Computed values

a-SiO2 surface at a coverage of 4.1 OH/nm², band of the Si-O stretch of OH bonded to Si (mixed with the motion of the slab's own bonds; 2 modes per cell) at the reacting site after the step O-H* + O-SiMe2(NMe2)* → (O)2SiMe2* + HNMe2 (earlier: SiMe2(NMe2)2 binds at O-H and loses NMe2 as HNMe2), simulation cell of 1.5 nm² by r2SCAN+rVV10 (remark: such values missed their lab check in r2SCAN+rVV10; one small patch, and a learned potential made the glass; the product may have lower forms) -> ω_harm (intensity-weighted mean) 981 cm^-1, harmonic wavenumber after deuteration (H → D) 986 cm^-1